Formula  Space group  Theory  Average imaginary part of the interband relative permittivity (800–2500 nm)
tetragonal Si1 V7  I4/mmm  DFT (r2SCAN)  56